Within r2SCAN on PBEsol geometries, a random distribution of interstitial carbon in nickel monosilicide (NiSi) in Pnma (6.2 per 100 lattice sites, begun on the site that a learned potential chose) (remark: the interstitials may not be on their most stable site; many defects may have changed form on relaxing; a cell changed shape, which a film might not allow) is found to have a density of states at the Fermi level of 0.30 states/(eV atom). Within PBEsol on rescaled r2SCAN geometries, a free-standing 1.84 nm thick (110) film of CuAl2 in I4/mcm (17 atomic layers, both faces Al-terminated and cut 1.35 Å above the next Al layer, with 4.9 O atoms/nm² adsorbed in an ordered layer on the top face) is found to have a density of states at the Fermi level (per atom of the conductor) of 0.342 states/(eV atom). Within PBEsol on rescaled r2SCAN geometries, a freestanding [100]-oriented nanowire, 0.8 nm in diameter, of moly disilicide (MoSi2) in I4/mmm (12 atoms per repeat, as Mo4Si8) is found to have a density of states at the Fermi level of 0.728 states/(eV atom). Within r2SCAN, a free-standing 0.59 nm diameter [100] nanowire of IrAl in Pm-3m (6 atoms per repeat, as Al3Ir3) (remark: magnetic here, unlike the bulk, perhaps spuriously; functionals differ widely on its moments; its moments gain little, and may vanish with more k-points; a lower magnetic state may have been missed) is found to have a density of states at the Fermi level of 0.484 states/(eV atom). An unsupported (0001) film with a thickness of 0.43 nm, made of tantalum(III) nitride (TaN) in P-6m2 (3 atomic layers, both faces Ta-terminated) was studied in r2SCAN (remark: magnetic here, unlike the bulk, perhaps spuriously; functionals differ widely on its moments), where its density of states at the Fermi level equals 0.825 states/(eV atom). Random vacancies on the Nb sublattice of niobium disilicide (NbSi2) in P6_222 (5.8 per 100 lattice sites, or 17% of the Nb sites) was studied in r2SCAN on PBEsol geometries, where its density of states at the Fermi level equals 0.29 states/(eV atom). Within PBEsol + non-self-consistent spin-orbit coupling on rescaled r2SCAN geometries, a freestanding [100]-oriented nanowire, 0.84 nm in diameter, of iridium (Ir) in Fm-3m (15 atoms per repeat) (remark: the relaxation wasn't fully converged; functionals differ widely on its moments) is found to have a density of states at the Fermi level of 1.78 states/(eV atom). A freestanding [0001]-oriented nanowire, 0.64 nm in diameter, of osmium (Os) in P6_3/mmc (10 atoms per repeat) was studied in PBEsol + non-self-consistent spin-orbit coupling on rescaled r2SCAN geometries (remark: functionals differ widely on its moments; run without spin, though it may be magnetic), where its density of states at the Fermi level equals 1.35 states/(eV atom). An unsupported (100) film with a thickness of 1.02 nm, made of ruthenium monosilicide (RuSi) in Pm-3m (7 atomic layers, both faces Si-terminated) was studied in PBEsol on rescaled r2SCAN geometries (remark: functionals differ widely on its moments), where its density of states at the Fermi level equals 0.648 states/(eV atom). Within PBEsol on rescaled r2SCAN geometries, a freestanding [111]-oriented nanowire, 0.99 nm in diameter, of copper (Cu) in Fm-3m (42 atoms per repeat) is found to have a density of states at the Fermi level of 0.256 states/(eV atom). A freestanding [111]-oriented nanowire, 0.81 nm in diameter, of ruthenium monoaluminide (RuAl) in Pm-3m (20 atoms per repeat, as Al10Ru10) was studied in r2SCAN (remark: magnetic here, unlike the bulk, perhaps spuriously; functionals differ widely on its moments; another spin state competes), where its density of states at the Fermi level equals 0.515 states/(eV atom). Randomly distributed substitutional Si on V sites in vanadium disilicide (VSi2) in P6_222 (3.2 per 100 lattice sites, or 10% of the V sites) was studied in LDA on PBEsol geometries, where its density of states at the Fermi level equals 0.54 states/(eV atom).